First-principles data

intermetallic Co₃Ni₂Ag₃ (space group No. 65)
functional: PET-OMat-S (machine-learned potential)
bulk modulus K: 140 GPa